DFT results

| Formula | Case | Theory | Remark | Isotropic hyperfine parameter a(⁶⁹Ga) [MHz] | ⁶⁹Ga anisotropic hyperfine parameter b (A∥ = a + 2b) [MHz] |
|---|---|---|---|---|---|
| GaN (gallium(III) nitride) | Vac(Ga)-B(Ga) pair, charge 0, spin 3/2, about C1 symmetry, nucleus: Ga with 4 N at 1.92 to 2.00 Å, 2.0 Å from the atom with the most spin | hybrid DFT (HSE06) | the isotropic part lacks core polarization | -31.6 | 1.04 |